1. Sn$_2$PtS$_3$Se$_3$ (#8): r2SCAN+rVV10 shortest distance from Pt to its first shell of neighbours 2.411 Å, longest distance from Pt to its first shell of neighbours 2.524 Å